## C14 TiZn2 (P63/mmc, No. 194)
r2SCAN meta-GGA results
ε_2 at 0.5 eV excluding the intraband (Drude) term: 50
ε_2 at 0.75 eV excluding the intraband (Drude) term: 44
ε_2 at 1 eV excluding the intraband (Drude) term: 36
ε_2 at 1.25 eV excluding the intraband (Drude) term: 30
ε_2 at 1.5 eV excluding the intraband (Drude) term: 29
ε_2 at 2 eV excluding the intraband (Drude) term: 19

## CaCuP (P-6m2, No. 187)
r2SCAN meta-GGA results
stiffness matrix element C11: 188 GPa
stiffness matrix element C12: 57.6 GPa
stiffness matrix element C13: 32.1 GPa
stiffness matrix element C33: 127 GPa
stiffness matrix element C44: 38.2 GPa

## Sr6IrZn (C2/m, No. 12)
r2SCAN+rVV10 results
ε_2 at 0.5 eV excluding the intraband (Drude) term: 60
ε_2 at 0.75 eV excluding the intraband (Drude) term: 38
ε_2 at 1 eV excluding the intraband (Drude) term: 25
ε_2 at 1.25 eV excluding the intraband (Drude) term: 18
ε_2 at 1.5 eV excluding the intraband (Drude) term: 16
ε_2 at 2 eV excluding the intraband (Drude) term: 7.5

## PbSnV2O8 (C2/m)
r2SCAN meta-GGA results
principal component of the electric field gradient at the lead site: -17.7 ×10²¹ V/m²
η_Q(Pb): 0.90
principal component of the electric field gradient at the tin site: 2.01 ×10²¹ V/m²
η_Q(Sn): 0.86
principal component of the electric field gradient at the vanadium site: 1.49 ×10²¹ V/m²
η_Q(V): 0.45

## LaRuIrSi2 (I-4m2)
r2SCAN meta-GGA results
remark: metallic, and in good metals electrons carry most of the heat
B/G: 1.47
longitudinal wave velocity: 5.43 km s⁻¹
transverse elastic wave velocity v_t: 3.25 km s⁻¹
average sound velocity: 3.59 km s⁻¹
Debye temperature θ_D: 410 K
lower limit of lattice thermal conductivity: 0.97 W/(m K)

## ScCo2In (Pmma, No. 51)
r2SCAN meta-GGA results
ρ: 6.96 g/cm^3

## Cs2CdSnI6 (Fm-3m, No. 225)
r2SCAN+rVV10 shifted to the HSE06 gap results
long-wavelength index of refraction: 2.38
high-frequency dielectric constant: 5.64
589 nm refractive index: 3.10
optical absorption edge at 1 μm⁻¹ (direct transitions only): 1.98 eV
computed excess of the optical onset over the energy gap: 0.91 eV
optical absorption edge at 10 μm⁻¹ (direct transitions only): 1.98 eV

## Y2InAl (Amm2)
r2SCAN meta-GGA results
unscreened Drude plasma frequency ħω_p: 3.14 eV
minimum unscreened plasma energy over polarizations: 2.56 eV
energy of the lowest-lying plasmon: 12.52 eV
LSPR quality factor −ε′/ε″ (λ = 633 nm): 0.16
solar absorptivity of the opaque material: 50 %
fraction of daylight transmitted by a 10-nm-thick film: 41 %

## LiBaPO4 (P63, No. 173)
r2SCAN + SOC results
magnitude of the valence-band spin splitting: 5 meV
conduction-band spin splitting Δ_c: 0.00 meV

## Cs4IO5 (I4, No. 79)
r2SCAN+rVV10 results
m_e* (DOS): 0.67 m_0
conduction band effective density of states N_c at room temperature: 1.4e+19 cm⁻³
energy separation to the next conduction band of the same spin: 3.03 eV
absolute energy difference between the majority- and minority-spin conduction band edges: 2.16 eV
effective mass of a hole (m*_h): 9.8 m_0
density-of-states mass m_d* for holes: 8.8 m_0

## maricite NaMnPO4
r2SCAN+U results
bulk modulus K: 94 GPa

## C10H4Cl2N2S (P-1, No. 2)
r2SCAN+rVV10 results
mean C Bader volume: 9.3 Å³
mean H Bader volume: 7.1 Å³
mean N Bader volume: 15.9 Å³
mean S Bader volume: 21.7 Å³
mean Cl Bader volume: 29.2 Å³

## Ba2LaMnTe5 (Cmc21, No. 36)
r2SCAN+rVV10 results
m_e* (DOS): 6.1 m_0
conduction band effective density of states N_c at room temperature: 3.8e+20 cm⁻³
energy separation to the next conduction band of the same spin: 0.00 eV
effective mass of a hole (m*_h): 1.8 m_0
density-of-states mass m_d* for holes: 2.5 m_0
N_v at room temperature: 1e+20 cm⁻³

## Na2TlYBr6 (R3, No. 146)
r2SCAN+rVV10 results
mean Na Bader volume: 9.6 Å³
mean Tl Bader volume: 32.9 Å³
mean Y Bader volume: 14.9 Å³
mean Br Bader volume: 41.9 Å³

## Ti2RuIr (Fm-3m, No. 225)
r2SCAN meta-GGA results
avg. Bader charge (Ti): 1.50 e
avg. Bader charge (Ru): -1.07 e
avg. Bader charge (Ir): -1.93 e

## Hg3VO2F6 (C2/m)
r2SCAN+U+rVV10 results
heat of formation: -1.87 eV atom⁻¹

## Mg4Pt5Sn6 (R3m, No. 160)
r2SCAN meta-GGA results
Pt 5d projected DOS at the Fermi level (states/eV per Pt atom): 0.21
Sn 5s projected DOS at the Fermi level (states/eV per Sn atom): 0.062
Sn 5p projected DOS at the Fermi level (states/eV per Sn atom): 0.54

## CaMgPd5P2 (P4/mmm, No. 123)
r2SCAN meta-GGA results
n(Pd 4d) per atom summed over filled states: 9.4
occupied Pd 4d band centre relative to E_F: -3.18 eV
n(P 3p) per atom summed over filled states: 3.8
occupied P 3p band centre relative to E_F: -4.67 eV

## Tl2NiRh3F12 (R-3m, No. 166)
HSE06 hybrid DFT results
highest Ni on-site moment magnitude within atom-centered spheres: 1.75 μ_B
highest Rh on-site moment magnitude within atom-centered spheres: 0.25 μ_B

## Cs2PbCo3F12 (P-1, No. 2)
r2SCAN+U results
saturation magnetization: 0.12 T

## Cu4GaTe5 (R3m, No. 160)
r2SCAN+rVV10 results
atomic volume: 25.4 Å3/atom

## Na2AgPbF8 (Cmmm, No. 65)
r2SCAN meta-GGA results
n(Ag 4d) per atom summed over filled states: 9.3
DOS-weighted average of E − E_VBM over occupied Ag 4d states: -2.15 eV
n(Pb 6s) per atom summed over filled states: 0.8
DOS-weighted average of E − E_VBM over occupied Pb 6s states: -7.58 eV
n(Pb 6p) per atom summed over filled states: 0.7
DOS-weighted average of E − E_VBM over occupied Pb 6p states: -4.45 eV

## Sc2Pd3Sn2 (R3m, No. 160)
r2SCAN meta-GGA results
N(E_F): 0.67 per eV per atom

## V4InAl (P4/mmm)
r2SCAN meta-GGA results
largest sphere-integrated spin magnetic moment: 1.27 μ_B